Calculated properties

Task: estimate the transition-state theory on r2SCAN+rVV10 result for the reaction Nb-O + HF → Nb-F + H-O of one molecule with one Nb-O bond in amorphous Nb2O5 (at one 2 Å bond picked as typical, with the attacked Nb bonded to 6 O, and the leaving O to 2 Nb at an angle of 163° to the bond) (remark: not checked against measurements; a learned potential made the glass; other bonds change too; includes the molecule's move from another atom, where it may react more easily; the attacked bond doesn't fully break; no tunnelling or back reaction).
Answer: log10 of the prefactor in s⁻¹ (including the zero-point term, 25 °C) 13.5, log10 of the prefactor in s⁻¹ (including the zero-point term, 400 °C) 13.1 and log10 of the prefactor in s⁻¹ (including the zero-point term, 900 °C) 13.0

Q: What does transition-state theory on r2SCAN+rVV10 give for the reaction Si-F + H2S → Si-SH + HF of one molecule with one Si-F bond in fluorinated silicate glass (SiOF) containing 7 at.% F (Si36F8O68 cell) (attack at Si bearing 1 F and 3 O, leaving F attached to 1 Si, at one 1.58 Å bond selected for a low-energy TS) (remark: not checked against measurements; the glass is a bond-switching model; no tunnelling or back reaction)?
A: The log10 of the prefactor in s⁻¹ (including the zero-point term, 900 °C) is 11.2.

Task: estimate the transition-state theory on r2SCAN+rVV10 result for the reaction La-O + H2 → La-H + H-O of one molecule with one La-O bond in amorphous LaAlO3 (at one 2.68 Å bond picked as typical, with the attacked La bonded to 6 O, and the leaving O to 1 Al and 3 La at angles of 92°, 100° and 141° to the bond) (remark: not checked against measurements; a learned potential made the glass; other bonds change too; the attacked bond doesn't fully break; no tunnelling or back reaction).
Answer: log10 of the prefactor in s⁻¹ (including the zero-point term, 25 °C) 12.9, log10 of the prefactor in s⁻¹ (including the zero-point term, 400 °C) 12.8 and log10 of the prefactor in s⁻¹ (including the zero-point term, 900 °C) 12.7

Task: estimate the transition-state theory on r2SCAN+rVV10 result for the reaction Si-CH3 + HBr → Si-Br + CH4 of one molecule with one Si-CH3 bond in porous organosilicate glass (SiCOH) with two methyl groups to three Si (modelled as Si27C18O45H54) (at one 1.84 Å bond picked as typical, with the attacked Si bonded to 3 O and 1 C, and the leaving C to 3 H and 1 Si at angles of 110°, 110° and 112° to the bond) (remark: not checked against measurements; the glass is a bond-switching model; no tunnelling or back reaction).
Answer: log10 of the prefactor in s⁻¹ (including the zero-point term, 900 °C) 12.2

Task: estimate the transition-state theory on r2SCAN+rVV10 result for the reaction Si-H + HBr → Si-Br + H2 of one molecule with one Si-H bond in amorphous SiC:H with a hydrogen content of 42 at.% (simulation cell Si40C44H60) (attack at Si bearing 1 H and 3 C, leaving H attached to 1 Si, at one 1.49 Å bond selected for a low-energy TS) (remark: not checked against measurements; the glass is a bond-switching model; no tunnelling or back reaction).
Answer: log10 of the prefactor in s⁻¹ (including the zero-point term, 900 °C) 13.1

Task: estimate the transition-state theory on r2SCAN+rVV10 result for the reaction Si-O + HCl → Si-Cl + H-O of one molecule with one Si-O bond in a-Si4O5N2 (scission of a representative 1.64 Å bond, with 3 O and 1 N around the attacked silicon and 2 Si subtending 117° at the leaving oxygen) (remark: not checked against measurements; a learned potential made the glass; no tunnelling or back reaction).
Answer: log10 of the prefactor in s⁻¹ (including the zero-point term, 25 °C) 12.6, log10 of the rate constant in s⁻¹ (once the molecule is beside the bond, 400 °C) 5.4, log10 of the rate per bond in s⁻¹ (in equilibrium with the gas at 1 bar, 400 °C) -8.9, log10 of the prefactor in s⁻¹ (including the zero-point term, 400 °C) 12.3, log10 of the rate constant in s⁻¹ (once the molecule is beside the bond, 900 °C) 8.2 and log10 of the rate per bond in s⁻¹ (in equilibrium with the gas at 1 bar, 900 °C) -3.0

Task: estimate the transition-state theory on r2SCAN+rVV10 result for the reaction Si-O + H2S → Si-SH + H-O of one molecule with one Si-O bond in Si30C10O55H30 supercell representing OSG (SiCOH) with 1 terminal methyl per 3 Si (single typical site: bond length 1.62 Å, Si under attack with 4 O neighbors, departing O with 2 Si neighbors and a bond angle of 136°) (remark: not checked against measurements; the glass is a bond-switching model; the highest of 2 saddles; rough, as the saddle's unstable mode wasn't resolved; no tunnelling or back reaction).
Answer: log10 of the prefactor in s⁻¹ (including the zero-point term, 25 °C) 10.2, log10 of the rate constant in s⁻¹ (once the molecule is beside the bond, 400 °C) -6.5, log10 of the rate per bond in s⁻¹ (in equilibrium with the gas at 1 bar, 400 °C) -10.5, log10 of the prefactor in s⁻¹ (including the zero-point term, 400 °C) 10.6, log10 of the rate constant in s⁻¹ (once the molecule is beside the bond, 900 °C) 0.9 and log10 of the rate per bond in s⁻¹ (in equilibrium with the gas at 1 bar, 900 °C) -4.0

Q: What does transition-state theory on r2SCAN+rVV10 give for the reaction C=C + HBr → C(Br)-CH of one molecule with one C=C bond in a-C:H with 36 at.% H (modeled as C96H54) (at one 1.34 Å bond picked for a low transition state, with the attacked C bonded to 3 C, and the double bond's other C to 1 H and 2 C at angles of 119° and 126° to the bond) (remark: not checked against measurements; the glass is a bond-switching model; no tunnelling or back reaction)?
A: The log10 of the prefactor in s⁻¹ (including the zero-point term, 25 °C) is 12.4, the log10 of the prefactor in s⁻¹ (including the zero-point term, 400 °C) is 12.6 and the log10 of the prefactor in s⁻¹ (including the zero-point term, 900 °C) is 12.7.

Q: What does transition-state theory on r2SCAN+rVV10 give for the reaction Al-N + NH3 → Al-NH2 + H-N of one molecule with one Al-N bond in a-Al3O3N (at one 1.88 Å bond picked for a low transition state and for a low product, with the attacked Al bonded to 4 O and 1 N, and the leaving N to 4 Al at angles of 89°, 109° and 110° to the bond) (remark: not checked against measurements; a learned potential made the glass; other bonds change too; includes the molecule's move from another atom, where it may react more easily; the attacked bond doesn't fully break; no tunnelling or back reaction)?
A: The log10 of the prefactor in s⁻¹ (including the zero-point term, 25 °C) is 14.9, the log10 of the prefactor in s⁻¹ (including the zero-point term, 400 °C) is 13.8 and the log10 of the prefactor in s⁻¹ (including the zero-point term, 900 °C) is 13.5.

Q: What does transition-state theory on r2SCAN+rVV10 give for the reaction Si-C + HBr → Si-Br + H-C of one molecule with one Si-C bond in amorphous SiOCN with 11 at.% H (Si40O40N18C10H14 model) (for cleavage of one typical 1.88 Å bond between the Si under attack (bound to 2 O, 1 N, 1 C) and the departing C (bound to 2 H, 2 Si, at 106°, 106° and 129° to that bond)) (remark: not checked against measurements; the glass is a bond-switching model; rough, as the saddle's unstable mode wasn't resolved; no tunnelling or back reaction)?
A: The log10 of the prefactor in s⁻¹ (including the zero-point term, 25 °C) is 12.2, the log10 of the rate constant in s⁻¹ (once the molecule is beside the bond, 400 °C) is -4.2, the log10 of the rate per bond in s⁻¹ (in equilibrium with the gas at 1 bar, 400 °C) is -7.4, the log10 of the prefactor in s⁻¹ (including the zero-point term, 400 °C) is 11.9, the log10 of the rate constant in s⁻¹ (once the molecule is beside the bond, 900 °C) is 2.6 and the log10 of the rate per bond in s⁻¹ (in equilibrium with the gas at 1 bar, 900 °C) is -2.0.

Task: estimate the transition-state theory on r2SCAN+rVV10 result for the reaction Si-O + HBr → Si-Br + H-O of one molecule with one Si-O bond in amorphous silicon oxycarbide with 9% C and no H (modelled as Si42C10O64) (at one 1.67 Å bond picked for a low product, with the attacked Si bonded to 4 O, and the leaving O to 2 Si at an angle of 133° to the bond) (remark: not checked against measurements; the glass is a bond-switching model; no tunnelling or back reaction).
Answer: log10 of the prefactor in s⁻¹ (including the zero-point term, 25 °C) 12.6, log10 of the rate constant in s⁻¹ (once the molecule is beside the bond, 400 °C) 6.4, log10 of the rate per bond in s⁻¹ (in equilibrium with the gas at 1 bar, 400 °C) 2.9, log10 of the prefactor in s⁻¹ (including the zero-point term, 400 °C) 12.4, log10 of the rate constant in s⁻¹ (once the molecule is beside the bond, 900 °C) 8.9 and log10 of the rate per bond in s⁻¹ (in equilibrium with the gas at 1 bar, 900 °C) 4.0